Computed values

Crystal  Space group  Functional  Calculated G0W0+SOC direct band gap [eV]  Calculated difference between the direct and fundamental band gaps (G0W0+SOC) [eV]
Bi2Se2S  Pnma  G0W0 from r2SCAN (with r2SCAN's spin-orbit coupling added)  1.05  0.06
CaZnTi2O6  R3, #146  G0W0 from r2SCAN (with r2SCAN's spin-orbit coupling added)  5.56  0.11
tricalcium aluminate  I4/mmm, #139  G0W0 from r2SCAN  5.51  0.24
Ag2BeSiS4  I-4, #82  G0W0 from r2SCAN (with r2SCAN's spin-orbit coupling added)  3.73  0.13
K2TeBr2Cl4  I4/m, #87  G0W0 from r2SCAN (with r2SCAN's spin-orbit coupling added)  4.29  0.38
MgZn2S3  Imm2, #44  G0W0 from r2SCAN (with r2SCAN's spin-orbit coupling added)  4.09  0.00
BaLa2Te4  I-42d, #122  G0W0 from r2SCAN (with r2SCAN's spin-orbit coupling added)  2.00  0.00
Ga2SiS  I-42d  G0W0 from r2SCAN (with r2SCAN's spin-orbit coupling added)  2.32  0.08
BaAg2SiS4  I222, #23  G0W0 from r2SCAN (with r2SCAN's spin-orbit coupling added)  2.63  0.47
ZnBeTe2  P-4m2, #115  G0W0 from r2SCAN (with r2SCAN's spin-orbit coupling added)  2.94  0.29
Ba2GeSb2  P21/c, #14  G0W0 from r2SCAN (with r2SCAN's spin-orbit coupling added)  1.03  0.24
CaPbAl4O8  P21, #4  G0W0 from r2SCAN (with r2SCAN's spin-orbit coupling added)  5.94  0.06
rock-salt cadmium(II) sulfide  -  G0W0 from r2SCAN (with r2SCAN's spin-orbit coupling added)  2.86  1.50
Cd2ZnTe3  Cc  G0W0 from r2SCAN (with r2SCAN's spin-orbit coupling added)  1.72  0.00
Sr3MgTe4  P4/mmm, #123  G0W0 from r2SCAN (with r2SCAN's spin-orbit coupling added)  2.58  0.00
AgCdGaTe3  Cm  G0W0 from r2SCAN (with r2SCAN's spin-orbit coupling added)  0.68  0.00
bismuth scandate  R3c, #161  G0W0 from r2SCAN (with r2SCAN's spin-orbit coupling added)  4.17  0.11
CsLi2P  Pmmn, #59  G0W0 from r2SCAN (with r2SCAN's spin-orbit coupling added)  2.06  0.00
CsLaZnTe3  Cmcm, #63  G0W0 from r2SCAN (with r2SCAN's spin-orbit coupling added)  2.51  0.00
BaCdO2  P3121, #152  G0W0 from r2SCAN (with r2SCAN's spin-orbit coupling added)  3.28  0.00
orthorhombic LaInO3  Pnma  G0W0 from r2SCAN (with r2SCAN's spin-orbit coupling added)  4.78  0.00
YWN3  C2/c, #15  G0W0 from r2SCAN (with r2SCAN's spin-orbit coupling added)  3.61  0.15
Sb3AsS6  Pmc21, #26  G0W0 from r2SCAN (with r2SCAN's spin-orbit coupling added)  1.51  0.03
PbBi2Se4  R-3m, #166  G0W0 from r2SCAN (with r2SCAN's spin-orbit coupling added)  0.31  0.00